Simulation summary

Crystal & Case & Theory & Remark & Electronic energy of TS4 (Ge–O bond cleavage) relative to the separated reactants [kJ/mol] & E_elec(PC) rel. to isolated reactants [kJ/mol] \\
\hline
HF2⁻-mediated Ge–O bond scission in the GeO2 model cluster GeCl3-OGeH3 in water & explicit solvation by 3 further H2O, 1 mol dm⁻³ etchant, by an associative mechanism & ωB97M-V/SMD//B3LYP-D4 & this method missed its lab check & -45.9 & -99.0 \\